trigonal ordered Cd₀.₂₅Hg₀.₂₅Zn₀.₅S [#156], +3% equibiaxial strain in (0001) | PBEsol+D3 | CBM effective mass: 0.10 m_0